| Formula | Symmetry | System | Theory | Remark | ⁹¹Zr Fermi contact term A_iso [MHz] |
|---|---|---|---|---|---|
| baddeleyite (ZrO₂) | - | substitutional Ag on the Zr site, charge -2, spin 1/2, about C1 symmetry, nucleus: Zr with 7 O at 1.97 to 2.28 Å, 3.84 Å from the atom with the most spin | DD-PBE0 on HSE06 geometries | hardly checked against measurements for such a metal; the isotropic part is numerically unsure by about 3 MHz; the isotropic part lacks core polarization | -5.10 |
| HfZrO₄ | Pc | defect pair of substitutional Al on the Hf site and substitutional Ga on the Hf site, polar orthorhombic phase, Hf and Zr in alternate (001) planes, charge -1, spin 1/2, about C1 symmetry, nucleus: Zr with 7 O at 2.05 to 2.34 Å, 3.5 Å from the atom with the most spin | DD-PBE0 on HSE06 geometries | this charge is never the stable one; the isotropic part is numerically unsure by about 3 MHz; the isotropic part lacks core polarization | 3.11 |